## Ru$_3$Ta (Pm$\bar{3}$m)
PBEsol, with faces that a learned potential relaxed and DFT didn't results
5 nm particle formation energy from slabs optimized with a machine learning potential rather than DFT: 0.181 eV/atom